DFT results

1. Cs$_{2}$HfTe$_{3}$O$_{12}$ (#166): r2SCAN lattice mismatch strain on Si(111) (best symmetry-preserving match) 6.1 %, ε$_{misfit}$ for the best simple lattice match to Si(111) without symmetry breaking 6.1 %, misfit strain for the best simple lattice match to Si(111) 6.1 %
2. zinc blende Ge$_{0.5}$Si$_{0.5}$: r2SCAN lattice mismatch strain on Si(111) (best symmetry-preserving match) 1.9 %, minimum matching area on Si(111) within 2% lattice mismatch 13 Å², ε$_{misfit}$ for the best simple lattice match to Si(111) without symmetry breaking 1.9 %, misfit strain for the best simple lattice match to Si(111) 1.9 %